Computed values

Formula	Symmetry	System	Method	Remark	Formation energy [eV]
Pd7Ag6	R-3m, #166	neutral missing silver atom (VAg) (16-fold site), Pd-rich case, periodic cell with 52 atoms	r²SCAN+SOC	doubtful: it includes the strain energy of another functional's geometry	1.56